DFT results

| compound | symmetry | theory | V/N [Å³/atom] |
|---|---|---|---|
| SrHgTl2 | P4/mmm | DFT (r2SCAN) | 29 |
| Rb3Au3As2 | R-3m | r²SCAN+rVV10 | 29 |